DFT results

DFT (r2SCAN) predicts that CuAu2Ga2 [No. 36] has an occupation n_3d per Cu atom of 9.7, a barycentre of the filled part of the Cu 3d band referenced to the Fermi energy of -3.21 eV, an occupation n_5d per Au atom of 9.6, a barycentre of the filled part of the Au 5d band referenced to the Fermi energy of -5.47 eV, an occupation n_4s per Ga atom of 1.3 and a barycentre of the filled part of the Ga 4s band referenced to the Fermi energy of -6.84 eV.
DFT (r2SCAN) gives Ti2Pd4In3 [C2/m] an occupation n_3d per Ti atom of 2.7, a barycentre of the filled part of the Ti 3d band referenced to the Fermi energy of -1.89 eV, an occupation n_4d per Pd atom of 9.3, a barycentre of the filled part of the Pd 4d band referenced to the Fermi energy of -3.54 eV, an occupation n_5s per In atom of 1.1 and a barycentre of the filled part of the In 5s band referenced to the Fermi energy of -6.41 eV.
DFT (r2SCAN) gives Ca3NF3 [No. 221] an occupation n_2p per N atom of 5.0, a normalized first moment of the occupied N 2p projected density of states about the VBM of -1.05 eV, an occupation n_2p per F atom of 5.8 and a normalized first moment of the occupied F 2p projected density of states about the VBM of -6.06 eV.
DFT (r2SCAN) gives AcH3F6 [No. 160] an occupation n_6d per Ac atom of 0.8, a normalized first moment of the occupied Ac 6d projected density of states about the VBM of -2.01 eV, an occupation n_5f per Ac atom of 0.4, a normalized first moment of the occupied Ac 5f projected density of states about the VBM of -1.35 eV, an occupation n_1s per H atom of 0.3 and a normalized first moment of the occupied H 1s projected density of states about the VBM of -5.09 eV.
DFT (r2SCAN) gives YRu2SiP [No. 107] an occupation n_3p per P atom of 3.4 and a barycentre of the filled part of the P 3p band referenced to the Fermi energy of -5.05 eV.
DFT (r2SCAN) gives Sm2Ta2O7Cl2 [No. 12] an occupation n_3p per Cl atom of 5.4 and a normalized first moment of the occupied Cl 3p projected density of states about the VBM of -1.40 eV.
DFT (r2SCAN) gives Ra2PuN3 [No. 63] an occupation n_6d per Pu atom of 2.2, a normalized first moment of the occupied Pu 6d projected density of states about the VBM of -2.96 eV, an occupation n_5f per Pu atom of 5.2, a normalized first moment of the occupied Pu 5f projected density of states about the VBM of -1.59 eV, an occupation n_2p per N atom of 4.0 and a normalized first moment of the occupied N 2p projected density of states about the VBM of -2.48 eV.
DFT (r2SCAN) predicts that Ba3GaAlGe2 [No. 44] has an occupation n_3p per Al atom of 2.5, a barycentre of the filled part of the Al 3p band referenced to the Fermi energy of -2.71 eV, an occupation n_4s per Ge atom of 1.5, a barycentre of the filled part of the Ge 4s band referenced to the Fermi energy of -8.06 eV, an occupation n_4p per Ge atom of 3.7 and a barycentre of the filled part of the Ge 4p band referenced to the Fermi energy of -1.79 eV.